Simulation summary

Calculations on a sheet of HfZrSnSe2S4 with HSEsol (remark: doubtful) yield an electron affinity (EA) of 5.25 eV.
With HSE06@PBE, we obtain for the (101) surface of rutile GeO2 [P42/mnm] (7.3 Å film) an electron affinity (EA) of 5.18 eV.
Calculations on a two-dimensional (2D) nanosheet of SbBr3 (antimony tribromide) [#12] (1 monolayer) with vdW-DF yield an electron affinity (EA) of 4.65 eV.
Calculations on Se-site S in a sheet of ordered AlTe0.5Se0.5 (substituted fraction x = 1/12) with PBE+D3 (remark: doubtful) yield an electron affinity (EA) of 3.69 eV.
Calculations on a two-dimensional (2D) nanosheet of In3Al3Se4Te2 with r2SCAN meta-GGA (remark: doubtful) yield an electron affinity (EA) of 3.63 eV.
Calculations on the (100) KNaSe surface [#62] (film 8.1 angstroms in thickness) with HSE06@PBE yield an electron affinity (EA) of 1.65 eV.
Calculations on the (11-20) ordered PbTe0.5S0.5 surface [#166] (film 8.7 angstroms in thickness) with r2SCAN meta-GGA yield an electron affinity (EA) of 3.40 eV.
With BLYP+D3(BJ), we obtain for the (100) surface plane of Li2CaSiO4 (lithium calcium silicate) [#121] (film 5.0 angstroms in thickness) an electron affinity (EA) of 2.77 eV.